Simulation summary

DD-r²SCANH with spin-orbit coupling gives Li3Ba2TaN4 (space group C2/c) a computed E_g of 3.97 eV.
HSE06 predicts that B2 YSb has a computed E_g of 0.00 eV.
r²SCANh gives monoclinic Zn16TeSe15 (space group Cm) a total magnetic moment per atom of 0.00 μB/atom.
PBEsol predicts that the (21-31) hexagonal ZrRuSi surface (space group P-62m) has a surface energy γ of 2.51 J/m^2.